Calculations on CH3OH(ads) → CH2OH(ads) + H(ads) on the Mo(321) surface with RPBE//rev-vdW-DF2 yield an E_a from the adsorbed reactant of 0.83 eV and an E_a,app (from the gas-phase reactant) of 0.38 eV.

Calculations on the reaction CH3C(C)C(C)CH* → CH3CC* + CHCC* on Ru(10-11) with rev-vdW-DF2 (remark: this method missed its lab check) yield an E_a from the adsorbed reactant of 0.82 eV.